compound; space group; system; method; remark; result
oxygen vacancy (V_O) in the vicinity of the SiO2/GaN(1-100) interface; -; within a-SiO2, 3.9 Å beyond interface 1, first shell of 2 Si; TASK; "one site in one model; shallow levels aren't counted"; "most stable defect charge state with the Fermi energy at the valence-band maximum of GaN 2 e; q(EF = E_CBM), GaN 0.00 e"
bilayer WSSe along the AbA BcB → AbA CaC sliding path (bottom layer Se-W-S, top layer S-W-Se, read upward); -; at 4 GPa vertical pressure, sites listed from the bottom up, capitals for anions; optB86b-vdW; "the same calculation in r2SCAN+rVV10 missed its lab check; sensitive to the choice of valence shells"; FK-model width of a shear domain boundary 2.64 nm
antipolar orthorhombic (Pbca) HfO2 with Ba on 3.12% of the cation sites and Nb on 6.25% of the cation sites; -; stress-free, one quasi-random Hf29Nb2BaO64 cell; HSE06 on r2SCAN+rVV10 geometries; not checked against measurements; computed bandgap (counting any defect levels) 4.22 eV
amorphous In-Zn oxide (In:Zn = 1:3); -; "Zn atom (neighbours O at 1.95, 1.95, 2.00 and 2.10 Å; nearest metal Zn at 2.86 Å; 2.65 Å from the defect) at an O vacancy (charge +2; the missing O was bonded to 2 In and 1 Zn; nearest metals In at 2.4 Å, In at 2.4 Å, Zn at 2.7 Å, Zn at 3.0 Å and Zn at 3.4 Å)"; DFT (r2SCAN); "not checked against measurements; a learned potential made the glass; without the cell's charged background, about 0.2 eV higher per unit of positive charge; with the core hole its sign may differ"; "initial-state chemical shift of the Zn 1s binding energy from its mean in the defect-free film 0.16 eV; ΔEB(Zn 1s, initial state) with respect to the same site in the defect-free cell 0.39 eV"
gaseous NiCl2(cod); -; name: dichloro(1,5-cyclooctadiene)nickel; G0W0@ωB97X-D3(BJ)//ωB97X-D3(BJ); not checked against measurements; "binding energy of the occupied level numbered 37 from the HOMO, degenerate sets counted once 20.6 eV; binding energy of the occupied level numbered 38 from the HOMO, degenerate sets counted once 22.6 eV; binding energy of the occupied level numbered 39 from the HOMO, degenerate sets counted once 23.1 eV; binding energy of the occupied level numbered 40 from the HOMO, degenerate sets counted once 23.3 eV; binding energy of the occupied level numbered 41 from the HOMO, degenerate sets counted once 25.4 eV; binding energy of the occupied level numbered 42 from the HOMO, degenerate sets counted once 25.7 eV"
wurtzite ZnO; P63mc; Na on Zn's site next to a vacancy of O, net spin 0 μB at charge +1 and 1 μB at charge 0; hybrid DFT (HSE06); one charge is never the lowest (negative U); "total mass-weighted distortion ΔQ (+1/0) 6.38 amu^½ Å; maximum ionic displacement between the +1 and 0 charge states 0.45 angstrom"
oxygen vacancy (V_O) in the vicinity of the HfO2/GaAs(110) interface; -; depth 2.0 Å into a-HfO2 above interface 1, the upper GaAs(110) face, bonded to 3 Hf; TASK; "one site in one model; the same calculation in HSE06 missed its lab check"; "effective correlation energy U (negative for negative-U behavior), charge state 0 1.01 eV; effective correlation energy U (negative for negative-U behavior), charge state -1 -0.59 eV"
monoclinic zirconia; P2_1/c, No. 14; pair made of substitutional Ca on the Zr site and substitutional Ta on the Zr site, charge -2, spin 1/2, about C1 symmetry, nucleus: Zr with 7 O at 1.98 to 2.34 Å, 3.9 Å from the atom with the most spin; hybrid DFT (HSE06); "hardly checked against measurements for such a metal; the isotropic part is numerically unsure by about 3 MHz; the isotropic part lacks core polarization"; isotropic component of the ⁹¹Zr hyperfine tensor 6.19 MHz
Si on Ga's site with added H near the interface of pseudomorphic Al0.25Ga0.75N on GaN(0001); -; 4.2 Å into the Al0.25Ga0.75N from interface 1, the Ga face, (0001), of GaN against Al0.25Ga0.75N; DFT (r2SCAN); "one site in one model; the passivant doesn't stay bonded at the defect; its depth differs with its charge; not checked against measurements"; "binding energy with respect to free atomic hydrogen (positive if favorable) for a Fermi level at the GaN valence band edge 2.29 eV; H removal energy referenced to the free atom at EF = (Ec + Ev)/2 of GaN (positive if bound) 1.10 eV"
HfO2 (Pca2₁) doped with Ti at 12.5% of the cation sublattice; -; (001) epitaxial film, biaxial strain of -2%, alloy modelled by one Hf28Ti4O64 SQS, spatially uniform switching where the spacer layers turn polar and the polar layers turn into spacers; HSE06 on r2SCAN+rVV10 geometries; -; computed bandgap (at the transition state) 4.70 eV
RhCl3 adsorbed on Rh(111) precovered with 9.9 CO per nm²; -; 1.01 nm² cell; rev-vdW-DF2; this method missed its lab check on clean surfaces; E_ads (negative if bound) -1.94 eV
the reaction HCOOH* → CHOH* + O* on Mo(321) precovered with 3.0 (CH3)3CN per nm²; -; 1.67 nm² cell; RPBE//rev-vdW-DF2; "the layer has a lower arrangement that the search missed; counts from the reactant's rearranged layer; the search may have missed a lower arrangement of the layer; the clean surface's cell may differ in width"; TS energy shift, covered minus clean surface, gas-referenced 0.94 eV
TiSi2 (titanium disilicide); Fddd, No. 70; substitutional K on the Ti site; RPBE on r2SCAN geometries; not checked against measurements; defect formation energy of dissolved K, chemical potentials fixed by bulk K and bulk Ti 7.42 eV
hydroxylated α-Al2O3(0001) surface with 15.3 nm⁻² of bridging OH; -; reaction O-H* + As(NMe2)3 → O-As(NMe2)2* + HNMe2 (first ligand exchange), 1.37 nm² supercell; rev-vdW-DF2//r2SCAN+rVV10; "r2SCAN+rVV10 missed its lab check on barriers; includes a rearrangement after desorption"; overall Ea (max. rise from any state to a later state, incl. desorption) 1.04 eV
Al6Re; Cmcm, No. 63; no deviation from stoichiometry; r2SCAN + transition-state theory with r2SCAN vibrations; "this method missed its lab check on diffusion in compounds; a lower path may exist"; "Ea(Df.u., ∥ c, 300 °C) for net transport of whole formula units, non-tracer 4.35 eV; log10 of the mass-transport (not tracer) diffusion coefficient of whole formula units in cm²/s at 100 °C along the c axis -55.5; log10 of the mass-transport (not tracer) diffusion coefficient of whole formula units in cm²/s at 300 °C along the c axis -35.1; log10 of the mass-transport (not tracer) diffusion coefficient of whole formula units in cm²/s at 400 °C along the c axis -29.4; c-axis Arrhenius prefactor of the net-transport diffusivity of formula units, non-tracer 2000 cm²/s; c-axis activation volume for net diffusive transport of whole formula units (not tracer diffusion) -1.12 atomic volumes"
amorphous HfSiO4; -; reaction Si-O + HCl → Si-Cl + H-O of one molecule with one Si-O bond, lowest found in a search over such bonds; r2SCAN on r2SCAN+rVV10 geometries; "barely checked against measurements; a learned potential made the glass; probably about 0.2 eV too low, to judge by coupled cluster on molecules; the search is unsure in glasses with a metal; the molecule may have easier ways to react; may be too high, as the bonds picked for it gave no value; the attacked bond doesn't fully break"; transition-state energy relative to the gas-phase molecule and pristine glass 2.11 eV
Pd2In; Pnma, No. 62; -; r2SCAN+SOC; not checked against measurements; "(ħω_p,a)² 12.8 eV²; squared Drude plasma frequency (ħω_p)² along b 27.5 eV²; cc component of the squared intraband plasma frequency, (ħω_p,cc)² 40.5 eV²"
perovskite cell of 8 CaTiO3 units with co-substitution of 1 Ca by Sr and 1 Ti by Zr; -; one SQS supercell relaxed to zero stress, P1 symmetry, apc ≤ bpc ≤ cpc, monodomain, fixed-strain response at T = 0 K; DFT-PBEsol; "the same calculation in r2SCAN+rVV10 missed its lab check; the perovskite cell's tilts and polarity may come from its cation order; the cell is polar, so this may be a frozen ferroelectric's response; r2SCAN+rVV10 overestimates undoped CaTiO3's permittivity"; "effective dielectric constant along the a axis over a ±1 MV/cm field range 180; ΔPa at E = 1 MV/cm (stiffer polarity) 15.04 μC/cm2; energy-storage density W at E = 1 MV/cm (E ∥ a, stiffer sense) 5.47 J/cm³; dielectric polarisation induced along a by a 1 MV cm⁻¹ field in the higher-permittivity sense 16.58 μC/cm2; stored energy density ∫E dP from 0 to 1 MV/cm along a, in the softer sense 4.82 J/cm³"
Ga-Zn-O in the amorphous phase (Ga:Zn at. ratio 5:1); -; "Ga atom (bonded to 4 O; 3.26 Å from the defect) at interstitial H (charge +1; as a hydroxyl; nearest metals Ga at 2.3 Å, Ga at 2.3 Å, Ga at 2.5 Å, Ga at 3.3 Å and Ga at 3.3 Å)"; DFT (r2SCAN); "not checked against measurements; a learned potential made the glass; without the cell's charged background, about 0.2 eV higher per unit of positive charge; with the core hole its sign may differ"; "initial-state chemical shift of the Ga 1s binding energy from its mean in the defect-free film -0.12 eV; ΔEB(Ga 1s, initial state) with respect to the same site in the defect-free cell 0.12 eV"
Mn at the Σ3(112)[1-10] symmetric tilt GB in fcc Cu; -; dopant on Cu site, 6.39 dopant atoms/nm²; LDA + Landauer transport; "the same calculation in r2SCAN missed its lab check on pure metals' clean boundaries; what a magnetic solute adds depends strongly on the functional; may not be converged"; "specific resistance for spin-up electrons 0.367 fΩ m²; spin-down specific resistance 1.20 fΩ m²"
beta-Ga2O3; C2/m; Cd on Ga's site, on the Ga site with 6 O neighbours at a mean 2.00 Å, net spin 2 μB at charge +1 and 1 μB at charge 0; DD-r2SCAN; "the host also self-traps holes; such values missed their lab check"; "vertical transition energy for radiative hole capture, initial charge state 0 0.38 eV; Franck-Condon photoionization energy for hole release from charge +1 2.59 eV"
a shorted capacitor of polar (Pca21) Hf0.5Zr0.5O2 (001) between Si-ended CoSi2(001) electrodes; -; 8 cation planes thick, ordered alloy, fluorite-type CoSi2 strained to fit the film, abrupt single-domain model, polarization counted from cubic fluorite, with 1/2 O added for each outermost cation at its top interface, polarized away from the top interface; r2SCAN+rVV10; "not checked against measurements; the electrode is strained by up to 5.1%"; out-of-plane polarization at the film center normalized to the bulk value 83 %
amorphous In-Ga-Zn-O (In:Ga:Zn = 1:3:6); -; "O atom (of a hydroxyl; neighbours Ga at 1.93 Å (which has 4 O), Ga at 1.98 Å (4 O); H at 0.975 Å; 0.98 Å from the defect) at interstitial H (charge +1; as a hydroxyl; nearest metals Ga at 2.4 Å, Ga at 2.5 Å, Zn at 2.8 Å, In at 3.4 Å and Zn at 3.5 Å), 1 eV line broadening, absolute energy scale set by the measured peak of ZnO"; r2SCAN with a full core hole; "such values missed their lab check; a learned potential made the glass"; "oxygen K-edge photoabsorption onset (defined by σ reaching 0.25 Mb) 534.21 eV; E_centroid (O K-edge XAS, 528–548 eV) 539.39 eV; location of the 1st of 2 maxima in the O K-edge absorption cross-section 536.8 eV; energy of the 2nd of 2 peaks in the O K-edge XANES 544.0 eV"
SiHI2 adsorbed on Si-terminated PtSi(011) (axes b < a < c) precovered with 15.8 Si per nm²; -; 1.58 nm² cell; RPBE//rev-vdW-DF2; "the same calculation in rev-vdW-DF2 missed its lab check on clean surfaces; the surface itself rearranges; the search may have missed a lower arrangement of the layer"; "E_form (ref. HI(g), SiH4(g), H2(g)) -1.58 eV; weakening of adsorption relative to the clean surface (positive if weaker) 0.27 eV"
Ga-Zn-O in the amorphous phase (Ga:Zn at. ratio 1:2); -; "O atom (bonded to 1 Ga and 3 Zn; 3.46 Å from the defect) (the lower in coupling of 2 such) at an O vacancy holding two H (charge +2; as one H on metal and a hydroxyl; the missing O was bonded to 2 Ga and 1 Zn; nearest metals Ga at 1.9 Å, Ga at 1.9 Å, Ga at 2.9 Å, Zn at 3.0 Å and Zn at 3.3 Å)"; LAK on r2SCAN geometries; "such values missed their lab check; a learned potential made the glass"; ¹⁷O NMR quadrupolar coupling parameter C_Q -3.08 MHz
AlN (aluminum nitride); -; pair made of substitutional Mg on the Al site and substitutional Si on the Al site, charge 0, atom: Mg with 4 N at 2.01 to 2.07 Å, part of the defect; HSE06 ΔSCF on r2SCAN geometries; "such values missed their lab check, which had only other elements; the frozen core may make Mg's shifts 10 to 20% too large"; Mg 2p core-level shift with respect to Mg_Al in the -1 charge state 0.65 eV
α-cristobalite SiO2(101) with 4.9 single silanols per nm²; -; "reaction O-Co(iPr-amd)* + H2O → O-Co(OH)* + HiPr-amd (co-reactant's ligand exchange; following O-H* + Co(iPr-amd)2 → O-Co(iPr-amd)* + HiPr-amd; the grafted Co is bonded to one O and one OH of the surface; iPr-amd = N,N'-diisopropylacetamidinato), 1.63 nm² cell"; HSE06-D3(BJ)//r2SCAN+rVV10; "not checked against measurements; the reference surface isn't in its lowest form; the reference surface relaxed to a lower form"; "ΔE_ads before reaction (negative if bound) -0.79 eV; overall reaction energy, from separated reactants to separated products 1.04 eV; reaction energy at the most stable site found, from separated reactants to separated products 0.63 eV; energy of reaction from isolated reactants to adsorbed products, before any product desorbs -0.81 eV; desorption energy of the gas-phase product 1.85 eV"
TiN(111) with a mixed O/OH termination (O:OH = 2:1) filling all sites of the next N layer; -; "Hf atom (in C12H35HfN4; bonded to 4 N, and to O of the surface) of reacted Hf(NEtMe)4 (turned into C12H35HfN4 (with H3 from the slab, on O)), adsorption density 0.62 nm⁻²"; RPBE ΔSCF on r2SCAN+rVV10 geometries; "its lab check passed, but had no case like this; an idealized termination; its calibration, in a metal, may not carry over; other products may be lower; less sure for a transition metal in a compound"; binding energy of the Hf 4f7/2 photoemission line (zero at the Fermi level, calibrated using one measured line) 16.92 eV
gaseous SePh2; -; name: diphenylselenium; ωB97X-D3(BJ); -; "r(Se-C) (center to ligand) 1.909 angstrom; ∠C–Se–C 99 degrees"
GaAs (F-43m) with B replacing 3.12% of the Ga atoms (6.9×10²⁰ cm⁻³); -; periodic neutral impurities, r2SCAN lattice of the undoped host, spin-orbit coupling neglected; TASK on r2SCAN geometries; not checked against measurements; "change in energy on doping of the lowest level arising from the conduction band edge splitting -0.150 eV; spectral weight of the lowest sublevel of the split CBM 82 %; energy shift on doping of the second-lowest component of the split conduction band minimum 0.250 eV; CB-edge spectral weight in the 2nd-lowest split level 16 %"
In-Ga-O in the amorphous phase (In:Ga at. ratio 1:2); -; "O atom (bonded to 3 Ga; to 1 In and 3 Ga without the defect; 2.57 Å from the defect) at interstitial H (charge -1; as H on metal; nearest metals Ga at 1.6 Å, In at 2.1 Å, Ga at 2.8 Å, Ga at 2.8 Å and Ga at 2.8 Å)"; DFT (r2SCAN); "not checked against measurements; a learned potential made the glass; usually not the lowest form at this charge; without the cell's charged background, about 0.2 eV higher per unit of positive charge; with the core hole its sign may differ"; "initial-state chemical shift of the O 1s binding energy from its mean in the defect-free film 0.41 eV; ΔEB(O 1s, initial state) with respect to the same site in the defect-free cell -0.30 eV"
amorphous In-Ga-Zn-O (In:Ga:Zn = 2:1:3); -; O atom (bonded to 1 In and 3 Zn at 1.93 to 2.20 Å), defect-free, melt-quenched sample 7; DFT (r2SCAN); "such values missed their lab check; a learned potential made the glass"; "¹⁷O NMR quadrupolar coupling parameter C_Q -1.68 MHz; quadrupole asymmetry parameter η 0.62"